Relaxed structures from a DFT study of these cases:
- a Ge dangling bond (backed by three Ge) with Sb in place of the Ge near the interface of GeO2 on Ge(001)
- a Ge dangling bond (backed by three Ge) near the interface of GeO2 on Ge(001)

They can include metastable forms and reference structures, such as a clean host or a free molecule. Learned potentials proposed many of the starting structures, and made any amorphous part.

A periodic cell (Ge123H5O63Sb, charge -2), relaxed in r2SCAN:
192
Lattice="11.3532 0 0 0 11.3532 0 0.4811 -0.3806 28.5721" pbc="T T T"
O 5.068 4.773 0.116
O 5.766 0.647 0.524
O 3.176 2.837 0.806
O 8.596 8.243 0.79
H 11.165 5.44 1.008
Sb 3.992 9.268 1.093
Ge 7.196 1.392 1.306
Ge 2.001 7.42 1.292
Ge 9.764 9.502 1.315
Ge 2.008 1.651 1.459
Ge 4.295 4.023 1.524
Ge 10.211 4.372 1.538
Ge 7.492 7.129 1.697
Ge 8.611 11.22 2.64
Ge 2.964 5.642 2.742
Ge 0.205 8.432 2.662
Ge 3.093 11.199 2.747
Ge 0.215 2.763 2.753
Ge 5.932 2.804 2.849
Ge 5.775 8.387 2.869
Ge 8.79 5.611 3.041
Ge 10.097 1.286 4.079
Ge 1.55 9.901 4.146
Ge 4.526 1.278 4.189
Ge 1.585 4.209 4.201
Ge 7.23 9.888 4.184
Ge 7.296 4.188 4.317
Ge 4.422 6.93 4.252
Ge 10.256 7.07 4.281
Ge 3.059 2.751 5.549
Ge 0.142 -0.071 5.584
Ge 8.751 2.714 5.596
Ge 3.003 8.45 5.555
Ge 8.722 8.483 5.579
Ge 5.9 -0.075 5.676
Ge 0.254 5.613 5.693
Ge 5.851 5.574 5.699
Ge 1.608 1.352 6.969
Ge 10.152 4.16 7.025
Ge 7.316 7.046 7.009
Ge 4.444 9.835 7.013
Ge 10.118 9.872 7.048
Ge 7.342 1.335 7.057
Ge 4.447 4.132 7.066
Ge 1.675 7.043 7.061
Ge 3.028 -0.07 8.393
Ge 0.234 2.764 8.439
Ge 8.73 5.607 8.406
Ge 0.217 8.441 8.434
Ge 5.895 8.442 8.44
Ge 8.731 -0.073 8.491
Ge 5.905 2.738 8.454
Ge 3.067 5.603 8.47
Ge 4.457 1.32 9.833
Ge 7.323 4.199 9.832
Ge 10.16 7.007 9.836
Ge 1.646 9.864 9.84
Ge 10.183 1.344 9.875
Ge 1.643 4.185 9.874
Ge 4.511 7.011 9.881
Ge 7.3 9.856 9.89
Ge 8.763 2.81 11.238
Ge 0.255 -0.084 11.279
Ge 5.828 -0.098 11.277
Ge 3.086 2.76 11.267
Ge 0.218 5.604 11.271
Ge 5.923 5.576 11.289
Ge 8.758 8.425 11.261
Ge 3.094 8.471 11.258
Ge 7.267 1.407 12.566
Ge 1.671 7.038 12.635
Ge 1.711 1.309 12.685
Ge 4.496 4.169 12.725
Ge 10.175 4.187 12.718
Ge 7.341 7.01 12.674
Ge 10.198 9.837 12.686
Ge 4.456 9.859 12.783
Ge 8.682 -0.013 13.902
Ge 0.297 2.724 14.053
Ge 5.923 2.728 14.143
Ge 8.746 5.626 14.119
Ge 3.098 5.664 14.074
Ge 5.889 8.361 14.105
Ge 0.35 8.456 14.121
Ge 2.996 -0.114 14.249
Ge 7.353 9.887 15.327
Ge 10.171 1.261 15.353
Ge 1.705 4.184 15.442
Ge 7.341 4.192 15.549
Ge 10.255 7.007 15.482
Ge 4.565 1.246 15.611
Ge 4.321 7.159 15.621
Ge 1.76 9.685 15.812
Ge 9.25 8.968 16.534
Ge 11.04 10.753 16.664
Ge 9.061 2.918 16.755
Ge 3.394 3.054 16.844
Ge 11.426 5.336 16.836
Ge 5.675 5.508 16.798
Ge 5.909 10.995 16.927
O 10.216 4.123 17.326
O 4.54 4.279 17.458
Ge 2.628 7.875 17.528
H 6.761 0.458 17.906
O 8.505 8.679 18.131
H 0.66 5.804 18.155
O 6.456 6.341 18.18
O 10.873 0.166 18.29
O 8.562 2.172 18.298
O 2.558 2.459 18.303
Ge 4.454 9.484 18.272
O 3.865 10.95 19.157
O 2.232 7.253 19.339
O 6.706 3.806 19.499
O 10.685 7.443 19.635
O 5.474 8.696 19.555
Ge 6.334 7.194 19.704
Ge 9.193 8.371 19.699
Ge 8.251 3.002 19.785
O 1.044 9.722 19.762
Ge 11.028 10.8 19.86
Ge 2.588 2.909 19.982
Ge 0.937 8.014 20.163
O 3.805 4.127 20.267
O 9.558 4.062 20.256
O 1.062 3.651 20.374
O 9.614 9.917 20.436
O 7.901 7.501 20.472
Ge 5.481 4.361 20.639
Ge 3.932 0.134 20.789
O 11.4 0.762 20.925
O 5.644 6.076 20.9
O 2.852 1.494 20.977
O 8.025 1.849 21.086
O 5.561 0.604 21.256
Ge 10.959 3.903 21.287
O 1.034 7.941 21.915
O 3.455 10.182 21.855
Ge 6.533 1.841 22.001
O 5.84 3.449 22.104
O 11.047 5.444 22.057
Ge 11.167 1.097 22.612
O 10.677 2.772 22.592
O 5.615 8.346 22.612
Ge 11.671 6.765 22.965
O 9.99 -0.008 23.229
Ge 4.354 9.469 23.152
O 6.96 1.46 23.642
O 3.345 2.79 23.56
O 1.209 0.948 23.672
O 10.25 7.488 23.716
O 7.561 6.307 23.825
Ge 6.005 7.129 23.831
H 3.822 3.552 23.91
O 4.548 6.118 24.031
O 1.565 6.277 24.111
O 3.171 8.635 24.137
O 4.983 10.787 24.124
Ge 6.528 0.067 24.58
Ge 2.04 2.207 24.551
Ge 3.098 6.966 24.636
O 7.882 10.306 24.608
Ge 9.094 6.63 24.706
Ge 9.477 -0.309 24.875
O 0.961 3.54 24.865
O 9.954 5.163 25.132
O 5.948 8.203 25.232
O 10.444 9.76 25.546
H 9.44 0.93 25.745
O 2.723 1.522 26.009
Ge 11.214 4.283 25.976
O 8.647 7.566 26.125
O 6.41 0.694 26.218
O 3.061 6.787 26.379
O 1.668 10.176 26.484
Ge 7.012 8.014 26.588
O 10.391 2.974 26.815
Ge 11.483 9.449 26.888
O 11.743 7.729 26.955
Ge 2.624 0.151 27.065
O 0.828 5.1 27.193
O 6.311 6.649 27.416
O 4.193 10.787 27.378
Ge 1.675 6.63 27.472
O 6.904 9.503 27.497
Ge 5.93 10.985 27.505
O 8.163 4.419 27.65
Ge 9.366 3.252 28.224
O 10.771 9.96 28.407
O 1.806 0.622 28.535
O 8.583 1.694 28.512
Ge 6.972 5.421 28.493

A periodic cell (Ge123H5O63Sb, charge -1, net moment 1 μB), relaxed in r2SCAN:
192
Lattice="11.3532 0 0 0 11.3532 0 0.4811 -0.3806 28.5721" pbc="T T T"
O 1.337 0.915 0.001
O 4.997 4.802 0.116
O 5.754 0.59 0.542
O 3.152 2.791 0.827
O 8.56 8.191 0.783
H 11.144 5.39 1.013
Sb 3.972 9.242 1.112
Ge 7.189 1.353 1.304
Ge 1.989 7.386 1.259
Ge 9.742 9.441 1.307
Ge 1.99 1.604 1.493
Ge 4.265 4 1.523
Ge 10.18 4.324 1.528
Ge 7.448 7.084 1.694
Ge 8.594 11.174 2.633
Ge 2.924 5.607 2.746
Ge 0.184 8.379 2.651
Ge 0.177 2.719 2.762
Ge 5.913 2.774 2.838
Ge 3.075 11.156 2.777
Ge 5.741 8.347 2.883
Ge 8.754 5.566 3.035
Ge 10.058 1.237 4.093
Ge 4.503 1.252 4.197
Ge 1.542 4.171 4.207
Ge 1.513 9.848 4.16
Ge 7.199 9.853 4.185
Ge 7.261 4.148 4.328
Ge 4.376 6.892 4.269
Ge 10.219 7.028 4.277
Ge 3.028 2.723 5.551
Ge 8.715 2.676 5.609
Ge 2.963 8.408 5.587
Ge 8.688 8.449 5.579
Ge 0.112 11.244 5.593
Ge 5.815 5.539 5.707
Ge 0.209 5.573 5.699
Ge 5.873 11.248 5.682
Ge 1.572 1.32 6.978
Ge 10.108 4.127 7.043
Ge 7.272 7.018 7.017
Ge 4.408 9.809 7.026
Ge 7.301 1.303 7.081
Ge 4.403 4.1 7.081
Ge 1.616 6.994 7.091
Ge 10.074 9.838 7.059
Ge 2.993 -0.092 8.402
Ge 0.2 2.732 8.449
Ge 8.685 5.586 8.415
Ge 8.698 -0.099 8.512
Ge 5.866 2.717 8.473
Ge 3.03 5.569 8.498
Ge 0.164 8.414 8.46
Ge 5.857 8.418 8.451
Ge 7.28 4.184 9.849
Ge 1.608 9.838 9.845
Ge 4.41 1.3 9.855
Ge 10.147 1.323 9.899
Ge 1.595 4.144 9.906
Ge 4.466 6.993 9.898
Ge 10.09 6.982 9.871
Ge 7.252 9.833 9.909
Ge 0.226 -0.115 11.289
Ge 5.798 -0.103 11.293
Ge 3.043 2.728 11.311
Ge 8.732 2.807 11.253
Ge 5.875 5.562 11.306
Ge 11.519 5.581 11.29
Ge 8.688 8.406 11.306
Ge 3.046 8.455 11.273
Ge 7.226 1.413 12.579
Ge 1.611 7.024 12.65
Ge 1.655 1.268 12.733
Ge 4.448 4.164 12.747
Ge 7.262 6.986 12.736
Ge 10.154 9.821 12.693
Ge 10.127 4.176 12.756
Ge 4.405 9.851 12.787
Ge 8.655 -0.013 13.884
Ge 0.251 2.706 14.089
Ge 2.995 5.622 14.09
Ge 0.262 8.406 14.14
Ge 5.886 2.744 14.153
Ge 8.712 5.629 14.171
Ge 5.813 8.388 14.156
Ge 3.028 -0.091 14.296
Ge 7.348 9.882 15.317
Ge 10.093 1.265 15.37
Ge 1.662 4.138 15.502
Ge 7.291 4.194 15.575
Ge 4.302 7.038 15.626
Ge 10.211 6.984 15.583
Ge 4.561 1.29 15.673
Ge 1.585 9.798 15.743
Ge 9.197 8.969 16.581
Ge 10.915 10.791 16.736
Ge 8.982 2.905 16.776
Ge 6.063 -0.211 16.912
Ge 3.378 3.069 16.926
Ge 11.39 5.282 16.903
Ge 5.671 5.484 16.895
O 10.151 4.093 17.338
Ge 2.979 8.413 17.284
O 4.517 4.293 17.562
H 6.946 0.614 17.845
O 6.421 6.456 18.193
O 8.422 8.853 18.192
O 8.479 2.17 18.32
H 0.621 5.638 18.25
O 10.82 0.195 18.362
O 2.562 2.482 18.393
Ge 4.729 9.734 18.388
O 2.128 7.443 18.593
O 3.964 11.092 19.245
O 10.697 7.51 19.336
O 6.732 3.902 19.549
Ge 9.218 8.416 19.679
O 5.53 8.763 19.658
O 1.128 9.754 19.669
Ge 8.246 3.026 19.811
Ge 6.382 7.24 19.758
Ge 0.98 8.016 19.796
Ge 11.098 10.807 19.908
Ge 2.622 2.976 20.062
O 9.62 4.024 20.185
O 3.837 4.201 20.323
O 1.117 3.755 20.449
O 7.983 7.485 20.469
O 9.745 9.86 20.529
Ge 5.511 4.422 20.713
Ge 3.975 0.232 20.905
O 5.665 6.147 20.943
O 11.538 0.735 20.971
O 2.889 1.582 21.077
O 8.041 1.909 21.139
O 5.607 0.686 21.339
Ge 10.958 3.897 21.298
O 1.251 7.61 21.477
O 3.489 10.232 21.887
Ge 6.576 1.917 22.098
O 10.894 5.436 22.07
O 5.886 3.528 22.174
O 10.686 2.747 22.578
O 5.679 8.426 22.584
Ge 11.248 1.098 22.652
Ge 0.423 6.742 22.767
O 10.063 -0.011 23.232
Ge 4.407 9.504 23.176
O 10.44 7.565 23.599
O 1.297 0.974 23.691
O 6.99 1.531 23.731
O 3.424 2.817 23.662
O 7.695 6.431 23.679
Ge 6.107 7.182 23.77
O 4.665 6.144 23.945
O 1.702 6.25 23.858
H 3.926 3.538 24.058
O 3.217 8.627 24.107
O 5.013 10.838 24.134
Ge 3.176 6.932 24.541
Ge 6.559 0.098 24.623
Ge 2.086 2.235 24.615
Ge 9.229 6.724 24.584
O 7.913 10.343 24.57
O 0.957 3.542 24.842
Ge 9.508 -0.289 24.875
O 10.01 5.226 25.047
O 6.022 8.219 25.193
O 10.445 9.767 25.543
H 9.472 0.962 25.726
Ge 11.192 4.29 25.942
O 8.729 7.604 26.025
O 2.718 1.556 26.094
O 6.443 0.674 26.27
O 3.064 6.663 26.264
O 1.662 10.204 26.443
Ge 7.093 7.997 26.545
O 10.334 2.987 26.752
O 11.802 7.711 26.817
Ge 11.506 9.424 26.862
Ge 2.639 0.132 27.088
O 0.799 5.083 27.174
O 6.384 6.612 27.327
O 4.206 10.736 27.332
Ge 1.695 6.596 27.401
O 6.945 9.466 27.484
Ge 5.94 10.928 27.522
O 8.107 4.353 27.652
Ge 9.343 3.215 28.201
O 10.796 9.869 28.399
O 8.586 1.643 28.506
Ge 6.94 5.394 28.472

A periodic cell (Ge123H5O63Sb), relaxed in r2SCAN:
192
Lattice="11.3532 0 0 0 11.3532 0 0.4811 -0.3806 28.5721" pbc="T T T"
O 5.015 4.832 0.121
O 5.78 0.61 0.55
O 3.165 2.823 0.83
O 8.578 8.23 0.799
H 11.16 5.433 1.028
Sb 3.983 9.271 1.103
Ge 7.206 1.38 1.309
Ge 2.001 7.41 1.266
Ge 9.759 9.48 1.314
Ge 1.996 1.638 1.48
Ge 4.281 4.029 1.521
Ge 10.195 4.36 1.53
Ge 7.463 7.115 1.69
Ge 8.601 11.199 2.647
Ge 2.936 5.632 2.744
Ge 0.193 8.401 2.656
Ge 0.187 2.75 2.759
Ge 5.919 2.795 2.839
Ge 3.071 11.184 2.772
Ge 5.751 8.37 2.883
Ge 8.76 5.591 3.035
Ge 10.07 1.269 4.091
Ge 4.507 1.274 4.192
Ge 1.553 4.198 4.204
Ge 1.52 9.87 4.159
Ge 7.205 9.874 4.188
Ge 7.267 4.173 4.323
Ge 4.383 6.917 4.266
Ge 10.225 7.05 4.278
Ge 3.024 2.735 5.553
Ge 8.711 2.692 5.611
Ge 2.961 8.424 5.589
Ge 8.685 8.461 5.582
Ge 0.106 11.256 5.593
Ge 0.209 5.588 5.697
Ge 5.811 5.553 5.705
Ge 5.867 11.262 5.68
Ge 1.568 1.332 6.973
Ge 10.106 4.142 7.038
Ge 7.268 7.03 7.014
Ge 4.404 9.825 7.024
Ge 7.295 1.316 7.077
Ge 4.401 4.114 7.077
Ge 1.613 7.008 7.088
Ge 10.071 9.851 7.059
Ge 2.977 -0.09 8.402
Ge 0.183 2.734 8.447
Ge 8.669 5.586 8.414
Ge 5.841 8.421 8.449
Ge 8.682 -0.096 8.51
Ge 5.851 2.719 8.474
Ge 3.015 5.57 8.497
Ge 0.149 8.415 8.459
Ge 7.266 4.183 9.848
Ge 1.592 9.839 9.842
Ge 4.393 1.302 9.852
Ge 10.131 1.325 9.894
Ge 1.579 4.143 9.901
Ge 4.453 6.994 9.894
Ge 10.073 6.983 9.866
Ge 7.239 9.834 9.904
Ge 0.201 -0.121 11.285
Ge 5.773 -0.111 11.29
Ge 3.019 2.722 11.309
Ge 8.705 2.795 11.254
Ge 5.853 5.556 11.305
Ge 11.493 5.57 11.286
Ge 3.021 8.444 11.27
Ge 8.663 8.397 11.303
Ge 7.201 1.401 12.578
Ge 1.586 7.013 12.643
Ge 1.629 1.261 12.726
Ge 4.423 4.158 12.741
Ge 7.238 6.978 12.734
Ge 10.13 9.814 12.685
Ge 10.103 4.167 12.751
Ge 4.383 9.84 12.78
Ge 8.625 -0.031 13.886
Ge 11.571 2.69 14.087
Ge 2.966 5.608 14.087
Ge 11.584 8.391 14.132
Ge 5.852 2.729 14.15
Ge 8.682 5.611 14.167
Ge 5.784 8.374 14.155
Ge 2.993 -0.112 14.284
Ge 7.318 9.867 15.318
Ge 10.065 1.247 15.368
Ge 1.63 4.123 15.494
Ge 7.26 4.176 15.569
Ge 4.273 7.022 15.622
Ge 10.184 6.969 15.573
Ge 4.525 1.269 15.661
Ge 1.557 9.778 15.734
Ge 9.168 8.95 16.579
Ge 10.889 10.771 16.728
Ge 8.948 2.884 16.772
Ge 6.031 -0.222 16.907
Ge 3.336 3.041 16.921
Ge 11.358 5.266 16.896
Ge 5.64 5.465 16.889
O 10.107 4.088 17.315
Ge 2.953 8.398 17.286
O 4.492 4.258 17.532
H 6.915 0.622 17.821
H 0.59 5.625 18.242
O 6.378 6.452 18.18
O 8.404 8.836 18.189
O 8.461 2.158 18.32
O 10.802 0.166 18.352
O 2.518 2.475 18.39
Ge 4.704 9.725 18.391
O 2.102 7.421 18.582
O 3.948 11.086 19.243
O 10.68 7.491 19.337
O 6.746 3.918 19.546
Ge 9.202 8.4 19.679
O 5.51 8.754 19.651
O 1.114 9.733 19.663
Ge 8.251 3.029 19.81
Ge 6.36 7.228 19.752
Ge 0.963 7.996 19.797
Ge 11.087 10.789 19.905
Ge 2.614 2.97 20.061
O 9.64 4.014 20.168
O 3.849 4.18 20.286
O 1.13 3.774 20.475
O 7.962 7.467 20.459
O 9.73 9.846 20.524
Ge 5.512 4.415 20.708
Ge 3.973 0.231 20.904
O 5.642 6.141 20.939
O 11.531 0.723 20.959
O 2.881 1.575 21.073
O 8.045 1.912 21.135
O 5.608 0.688 21.324
Ge 10.959 3.895 21.306
O 1.247 7.587 21.474
O 3.495 10.232 21.889
Ge 6.578 1.914 22.09
O 10.882 5.426 22.099
O 5.883 3.523 22.169
Ge 11.248 1.088 22.643
O 10.682 2.735 22.575
O 5.682 8.423 22.587
Ge 0.421 6.737 22.778
O 10.07 -0.028 23.227
Ge 4.415 9.509 23.178
O 3.417 2.827 23.636
O 10.442 7.572 23.604
O 1.294 0.976 23.688
O 7.003 1.528 23.72
O 7.697 6.434 23.7
Ge 6.109 7.188 23.782
O 1.698 6.265 23.882
H 3.919 3.55 24.032
O 4.665 6.153 23.967
O 3.22 8.641 24.112
O 5.025 10.84 24.138
Ge 6.572 0.103 24.622
Ge 2.088 2.241 24.599
Ge 9.234 6.737 24.595
Ge 3.177 6.95 24.552
O 7.926 10.347 24.594
O 0.967 3.554 24.847
Ge 9.525 -0.284 24.875
O 10.024 5.249 25.08
O 6.025 8.238 25.196
O 10.472 9.781 25.554
H 9.496 0.976 25.715
Ge 11.218 4.311 25.953
O 8.738 7.63 26.032
O 2.736 1.558 26.072
O 6.454 0.698 26.265
O 3.071 6.708 26.283
Ge 7.102 8.025 26.542
O 1.694 10.193 26.475
O 10.364 3.008 26.773
O 11.793 7.729 26.892
Ge 11.52 9.448 26.883
Ge 2.652 0.152 27.085
O 0.834 5.098 27.188
O 6.395 6.641 27.333
Ge 1.71 6.618 27.416
O 4.221 10.773 27.374
O 6.944 9.485 27.497
Ge 5.959 10.959 27.523
O 8.127 4.378 27.661
Ge 9.362 3.24 28.207
O 10.802 9.919 28.414
O 8.61 1.669 28.52
Ge 6.957 5.423 28.468
O 1.822 0.579 28.562

A periodic cell (Ge123H5O63Sb, charge +1, net moment 1 μB), relaxed in r2SCAN:
192
Lattice="11.3532 0 0 0 11.3532 0 0.4811 -0.3806 28.5721" pbc="T T T"
O 5.02 4.823 0.12
O 5.788 0.596 0.555
O 3.169 2.816 0.837
O 8.579 8.225 0.805
H 11.168 5.428 1.03
Sb 3.991 9.261 1.093
Ge 7.211 1.375 1.302
Ge 2.002 7.398 1.253
Ge 9.762 9.474 1.305
Ge 1.996 1.63 1.475
Ge 4.286 4.022 1.517
Ge 10.198 4.354 1.516
Ge 7.466 7.103 1.682
Ge 8.609 11.196 2.647
Ge 2.938 5.632 2.744
Ge 0.201 8.392 2.651
Ge 0.186 2.747 2.757
Ge 5.925 2.787 2.841
Ge 3.079 11.173 2.767
Ge 5.755 8.364 2.88
Ge 8.767 5.581 3.03
Ge 10.075 1.266 4.088
Ge 4.51 1.267 4.183
Ge 1.556 4.193 4.196
Ge 1.524 9.865 4.151
Ge 7.209 9.87 4.178
Ge 7.272 4.168 4.319
Ge 4.39 6.912 4.261
Ge 10.228 7.044 4.268
Ge 3.028 2.731 5.554
Ge 8.717 2.687 5.615
Ge 2.965 8.42 5.59
Ge 8.689 8.456 5.583
Ge 0.113 11.251 5.593
Ge 5.815 5.549 5.707
Ge 0.215 5.587 5.698
Ge 5.871 11.255 5.682
Ge 1.572 1.327 6.97
Ge 10.113 4.139 7.034
Ge 7.273 7.025 7.011
Ge 4.408 9.82 7.021
Ge 7.298 1.311 7.073
Ge 4.406 4.11 7.074
Ge 1.618 7.005 7.085
Ge 10.075 9.848 7.054
Ge 2.982 -0.093 8.409
Ge 8.676 5.584 8.421
Ge 8.687 -0.101 8.516
Ge 0.189 2.73 8.453
Ge 5.855 2.716 8.481
Ge 3.02 5.566 8.503
Ge 0.153 8.415 8.466
Ge 5.847 8.417 8.455
Ge 7.27 4.181 9.849
Ge 1.596 9.838 9.844
Ge 4.397 1.299 9.854
Ge 10.134 1.322 9.894
Ge 1.584 4.14 9.902
Ge 4.456 6.993 9.895
Ge 10.079 6.982 9.867
Ge 7.242 9.831 9.905
Ge 0.204 -0.123 11.298
Ge 5.777 -0.113 11.302
Ge 3.021 2.718 11.322
Ge 8.708 2.792 11.265
Ge 5.859 5.556 11.316
Ge 11.5 5.57 11.298
Ge 3.024 8.442 11.283
Ge 8.668 8.395 11.315
Ge 7.207 1.395 12.585
Ge 1.634 1.255 12.735
Ge 4.43 4.154 12.745
Ge 1.593 7.01 12.651
Ge 7.243 6.979 12.741
Ge 10.138 9.806 12.693
Ge 10.108 4.165 12.754
Ge 4.387 9.839 12.786
Ge 8.629 -0.038 13.903
Ge 11.575 2.691 14.104
Ge 2.973 5.604 14.105
Ge 0.238 8.385 14.15
Ge 5.857 2.724 14.165
Ge 8.688 5.609 14.183
Ge 5.787 8.371 14.172
Ge 2.997 -0.114 14.303
Ge 7.316 9.866 15.332
Ge 10.069 1.246 15.375
Ge 1.631 4.125 15.507
Ge 7.261 4.177 15.574
Ge 4.274 7.027 15.632
Ge 10.185 6.969 15.587
Ge 4.53 1.267 15.672
Ge 1.561 9.777 15.746
Ge 9.166 8.951 16.598
Ge 10.891 10.774 16.747
Ge 8.945 2.879 16.788
Ge 6.031 -0.224 16.927
Ge 3.337 3.04 16.94
Ge 11.36 5.266 16.922
Ge 5.645 5.468 16.909
O 10.11 4.082 17.311
Ge 2.954 8.398 17.308
O 4.496 4.259 17.534
H 6.921 0.623 17.833
O 6.374 6.462 18.192
O 8.404 8.832 18.203
O 8.453 2.156 18.328
H 0.586 5.607 18.273
O 10.804 0.168 18.364
O 2.522 2.471 18.402
Ge 4.705 9.726 18.416
O 2.095 7.412 18.583
O 10.68 7.488 19.336
O 3.947 11.09 19.254
O 6.753 3.925 19.557
Ge 9.205 8.395 19.694
O 5.515 8.755 19.669
O 1.114 9.727 19.651
Ge 8.253 3.029 19.824
Ge 6.361 7.227 19.774
Ge 0.961 7.992 19.805
Ge 11.092 10.786 19.918
Ge 2.617 2.97 20.077
O 9.652 4.004 20.162
O 3.858 4.175 20.286
O 1.134 3.779 20.473
O 7.966 7.462 20.473
O 9.736 9.842 20.534
Ge 5.516 4.411 20.724
Ge 3.973 0.233 20.92
O 11.538 0.719 20.968
O 5.642 6.139 20.954
O 2.877 1.573 21.086
O 8.049 1.909 21.144
O 5.61 0.69 21.326
Ge 10.964 3.895 21.311
O 1.246 7.591 21.48
O 3.496 10.228 21.894
Ge 6.583 1.909 22.102
O 10.88 5.43 22.092
O 5.888 3.519 22.182
O 10.69 2.736 22.58
O 5.682 8.418 22.589
Ge 11.246 1.086 22.652
Ge 0.419 6.735 22.782
O 10.06 -0.024 23.229
Ge 4.415 9.502 23.184
O 3.427 2.808 23.64
O 10.44 7.57 23.607
O 1.289 0.966 23.7
O 7.011 1.518 23.728
O 7.697 6.427 23.703
Ge 6.108 7.181 23.782
O 1.694 6.26 23.886
H 3.937 3.523 24.039
O 4.664 6.146 23.968
O 3.22 8.634 24.116
O 5.026 10.834 24.143
Ge 6.574 0.094 24.626
Ge 2.095 2.23 24.601
Ge 9.233 6.731 24.596
Ge 3.177 6.942 24.55
O 7.927 10.335 24.607
O 0.983 3.551 24.848
Ge 9.525 -0.29 24.879
O 10.029 5.243 25.076
O 6.022 8.232 25.197
O 10.484 9.775 25.546
H 9.498 0.963 25.727
Ge 11.222 4.302 25.944
O 8.739 7.62 26.037
O 2.74 1.544 26.075
O 6.451 0.692 26.269
O 3.068 6.703 26.284
Ge 7.102 8.021 26.539
O 1.707 10.166 26.491
O 10.367 2.997 26.762
O 11.78 7.717 26.911
Ge 11.52 9.438 26.88
Ge 2.654 0.14 27.086
O 0.828 5.085 27.192
O 6.39 6.64 27.337
Ge 1.703 6.605 27.407
O 4.221 10.768 27.403
O 6.94 9.474 27.504
Ge 5.961 10.952 27.524
O 8.129 4.37 27.651
Ge 9.365 3.233 28.191
O 10.797 9.917 28.409
O 8.614 1.663 28.518
Ge 6.96 5.416 28.456
O 1.819 0.573 28.563
